Calculated properties

crystal; case; method; ⟨r(Zn–N_amine)⟩ [Å]; mean Zn–O(water) bond distance [Å]; n_HB donated to outer-shell waters; number of H-bonds accepted by the solute from the outer waters
aqueous-phase [Zn(C6H18N4)(H2O)2]2+; "octahedral, singlet, ligand bound by 4 amine N; ligand, in any protonation state: triethylenetetramine"; B3LYP-D4/C-PCM with 12 explicit outer waters; 2.153; 2.300; 7; 2